With r²SCAN+rVV10//rev-vdW-DF2, we obtain for Mo(PhEt)2 adsorbed on Mo(110) (PhEt: ethylbenzene) (remark: the same calculation in rev-vdW-DF2 missed its lab check on binding energies) a Gibbs free energy change on adsorption (harmonic) at 200 °C and 10 Pa of -1.18 eV, a Gibbs free energy change on adsorption (harmonic) at 300 °C and 10 Pa of -0.88 eV and a Gibbs free energy change on adsorption (harmonic) at 400 °C and 10 Pa of -0.59 eV.